First-principles data

r²SCAN predicts that Fe<sub>7</sub>C<sub>3</sub> (Pnma, No. 62) has a total magnetic moment per atom of 1.50 Bohr magnetons per atom. r²SCAN+U predicts that MgCrSi<sub>4</sub>O<sub>10</sub> (P4/ncc, No. 130) has a total magnetic moment per atom of 0.00 Bohr magnetons per atom. r²SCAN+rVV10 gives C<sub>16</sub>H<sub>28</sub>N<sub>6</sub>O<sub>16</sub>U<sub>2</sub> (P-1, No. 2) a total magnetic moment per atom of 0.00 Bohr magnetons per atom. r²SCAN+U gives UAg2TlCl8 (P-1, triclinic) a total magnetic moment per atom of 0.08 Bohr magnetons per atom. r²SCAN predicts that ScMnCoGe2 (I-4m2) has a total magnetic moment per atom of 0.80 Bohr magnetons per atom. r²SCAN+rVV10 predicts that C<sub>6</sub>H<sub>18</sub>O<sub>6</sub>OsP<sub>3</sub>S<sub>6</sub> (C2/c, No. 15) has a total magnetic moment per atom of 0.03 Bohr magnetons per atom. r²SCAN predicts that ZrFe<sub>4</sub>Zn<sub>8</sub> (I4/mmm, No. 139) has a total magnetic moment per atom of 0.00 Bohr magnetons per atom. r²SCAN gives YCoRh<sub>2</sub>B (P4/mmm, No. 123) a total magnetic moment per atom of 0.20 Bohr magnetons per atom. r²SCAN+U predicts that CoTiV<sub>4</sub>O<sub>12</sub> (C2, No. 5) has a total magnetic moment per atom of 0.06 Bohr magnetons per atom. r²SCAN gives Ba<sub>2</sub>IrO<sub>5</sub> (Pnma, No. 62) a total magnetic moment per atom of 0.00 Bohr magnetons per atom. r²SCAN+rVV10 predicts that Cs<sub>3</sub>NpO<sub>2</sub>Cl<sub>4</sub> (C2/c, No. 15) has a total magnetic moment per atom of 0.20 Bohr magnetons per atom. r²SCAN gives CaBi<sub>2</sub>NpO<sub>8</sub> (Cmmm, No. 65) a total magnetic moment per atom of 0.09 Bohr magnetons per atom. r²SCAN gives CrPd<sub>5</sub>Cu<sub>2</sub> (Pbam, No. 55) a total magnetic moment per atom of 0.40 Bohr magnetons per atom. r²SCAN gives YCr6P4 (P-6m2) a total magnetic moment per atom of 0.00 Bohr magnetons per atom. r²SCAN predicts that CoRh<sub>3</sub>Pt<sub>2</sub> (C2/m, No. 12) has a total magnetic moment per atom of 0.00 Bohr magnetons per atom. r²SCAN predicts that V3IrPt2 (P4/mmm) has a total magnetic moment per atom of 0.00 Bohr magnetons per atom.